Mg4P2Se (P4/mmm) was studied in PBE+D3(BJ), where its density of states N(E) averaged over approximately EF ± 0.4 eV equals 0.370 states/eV per atom.
Within DFT (PBEsol), Si5C4Ge (No. 44) is found to have a density of states N(E) averaged over approximately EF ± 0.4 eV of 0.095 states/eV per atom.